DFT results

Compound	Space group	System	Functional	Remark	me* [m0]	measured
oxammite (C2H10N2O5)	-	-	rVV10	-	1.77	-
MgAgAs-type TiPtGe	-	-1.2% biaxial strain in the (110) plane	DFT (r2SCAN)	doubtful	0.56	-
GdLa2O4Cl	P4/mmm	-	hybrid DFT (HSE06)	-	0.59	-
C2Cl2FNS	P212121	+1.2% biaxial strain in the (001) plane	DFT (LDA)	doubtful: the differences between the cells may be largely numerical noise or rounding	3.14	-
KB3S5	P1	-	DFT (PBEsol)	-	1.03	-
Cu3AsSe3	R3c	-	DFT (PBEsol)	doubtful: the gap is so narrow that the bands may be inverted	0.34	-
rhombohedral LaGaO3	R-3c	+1.8% shear strain between [0001] and [1-100]	hybrid DFT (HSE06)	-	0.47	-
ordered Mg1.5Zn0.5PbS2Se	P1	on the lattice of Mg3ZnCd2S4Se2	AM05	-	0.77	-
tetragonal CHN	I4mm	at 2 GPa	MS-PBEl	doubtful	0.98	-
LiSr2AgP2	Amm2	-	WC	-	0.34	-
Al8N2AsP3Sb2	C2	-	SCAN	doubtful	0.24	-
Sr2Ga2O5	Immm	-	DFT (PBEsol)	-	0.45	-
stannic sulfide	-	2D sheet, -2.4% biaxial strain in its plane	DFT (LDA)	-	0.35	-
ordered AuAlSe0.5S1.5	C2	-	DFT (PBEsol)	doubtful	0.27	-
C6H4BBrO2	C2/c	-	r2SCAN+D3(BJ)	-	1.65	-
N-Nb2O5	C2/m	-3.6% biaxial strain in the (001) plane, other dimensions held	r2SCAN+D3(BJ)-ATM	-	0.83	unstrained Nb2O5 (phase not stated): electron mass = 3 m_e (density-of-states)